DFT results

Q: What does strained cells' levels (r²SCAN, without spin-orbit coupling) give for Mg2SeS (P-4m2)?
A: The electron deformation potential is 1.7 eV.

Task: estimate the strained cells' levels (r²SCAN, without spin-orbit coupling) result for Ga2 Se2 Te1 (I4₁md).
Answer: electron deformation potential 0.8 eV

Task: estimate the strained cells' levels (r²SCAN, without spin-orbit coupling) result for sodium phosphide (P6₃/mmc).
Answer: electron deformation potential 1.6 eV

Q: What does strained cells' levels (r²SCAN, without spin-orbit coupling) give for Cu2 In2 S1 Te3 (C2)?
A: The electron deformation potential is 5.3 eV.

Q: What does strained cells' levels (r²SCAN, without spin-orbit coupling) give for CdI2-type zirconium diselenide (temperature: 900, bands: hse06, carriers: electrons, doping: 19)?
A: The electron deformation potential is 2.9 eV.

Task: estimate the strained cells' levels (r²SCAN, without spin-orbit coupling) result for Ag1 In1 Se1 Te1 (I2₁2₁2₁) (temperature: 300, bands: hse06, carriers: electrons, doping: 19).
Answer: electron deformation potential 4.5 eV

Task: estimate the strained cells' levels (r²SCAN, without spin-orbit coupling) result for NaAlSe2 (I4/mcm).
Answer: electron deformation potential 3.9 eV

Q: What does strained cells' levels (r²SCAN, without spin-orbit coupling) give for Ga1 Li1 S1 Te1 (I2₁2₁2₁)?
A: The electron deformation potential is 1.7 eV.

Q: What does strained cells' levels (r²SCAN, without spin-orbit coupling) give for O16 Si1 Sn7 (Immm)?
A: The electron deformation potential is 10.2 eV.

Task: estimate the strained cells' levels (r²SCAN, without spin-orbit coupling) result for Pb1 Sc2 Te4 (C2/m).
Answer: electron deformation potential 2.0 eV

Q: What does strained cells' levels (r²SCAN, without spin-orbit coupling) give for molybdenum sulfide selenide (P-3m1)?
A: The electron deformation potential is 2.2 eV.

Task: estimate the strained cells' levels (r²SCAN, without spin-orbit coupling) result for Mg1 P2 Sn1 (I-42d).
Answer: electron deformation potential 4.1 eV